Simulation summary

Q: What does DFT (r2SCAN) give for a Zn_Sn center in cubic Rh3Sn (No. 221) (25% Zn-doped)?
A: The density of states within about 0.4 eV of the Fermi energy is 1.027 states/eV per atom.

Task: estimate the DFT (r2SCAN) result for tetragonal LaIn6 (No. 125) (remark: doubtful).
Answer: density of states within about 0.4 eV of the Fermi energy 0.250 states/eV per atom

Task: estimate the DFT (r2SCAN) result for a Nb_Ta center in rhombohedral TaMo6 (No. 148) (substituted fraction x = 1/5).
Answer: density of states within about 0.4 eV of the Fermi energy 0.517 states/eV per atom

Q: What does hybrid DFT (HSE06) give for a neutral V_Ta center (site 2 of 3) in trigonal Ta5NbC6 (No. 164) (periodic cell with 48 atoms)?
A: The density of states within about 0.4 eV of the Fermi energy is 0.250 states/eV per atom.

Task: estimate the hybrid DFT (HSE06) result for an I_Te center (next to 3 Pd) in trigonal HfPdTe4 (No. 164) (substituted fraction x = 1/16).
Answer: density of states within about 0.4 eV of the Fermi energy 0.335 states/eV per atom

Q: What does DFT (LDA) give for a neutral Co_V center in cubic CaCo3V4O12 (No. 204) (periodic cell with 40 atoms)?
A: The density of states within about 0.4 eV of the Fermi energy is 0.950 states/eV per atom, the spin polarisation in the vicinity of the Fermi level is -49.05 %, the M_tot per cell is 14.36 μ_B and the maximum local spin moment is 1.797 μ_B.

Q: What does DFT (PBEsol) give for a Co_Ni center (next to 2 In, 8 Ni and 2 Sn) in tetragonal Ni6InSn (No. 123) (substituted fraction x = 1/24)?
A: The density of states within about 0.4 eV of the Fermi energy is 1.043 states/eV per atom, the spin polarisation in the vicinity of the Fermi level is -24.36 %, the M_tot per cell is 4.611 μ_B and the maximum local spin moment is 1.317 μ_B.

Q: What does GAM give for a neutral V_Cu center (next to 10 Zn) in triclinic MgCu3Zn9 (No. 2) (periodic cell with 26 atoms)?
A: The density of states within about 0.4 eV of the Fermi energy is 0.249 states/eV per atom.

Task: estimate the DFT (r2SCAN) result for trigonal Si3GeSn2 (No. 156).
Answer: density of states within about 0.4 eV of the Fermi energy 0.160 states/eV per atom

Task: estimate the DFT (r2SCAN) result for a neutral V_Ge center (next to 1 Ge and 4 Ru) in tetragonal Ca2Ru3CoGe4 (No. 115) (periodic cell with 30 atoms) (remark: doubtful: the average over energy may be far from the value at the Fermi level itself, and can even change the other way).
Answer: density of states within about 0.4 eV of the Fermi energy 0.541 states/eV per atom

Q: What does WC give for BaMgAl (P4/nmm)?
A: The density of states within about 0.4 eV of the Fermi energy is 0.751 states/eV per atom.

Q: What does DFT (PBEsol) give for antiperovskite Mn4N (No. 221)?
A: The density of states within about 0.4 eV of the Fermi energy is 0.940 states/eV per atom and the spin polarisation in the vicinity of the Fermi level is 44.25 %.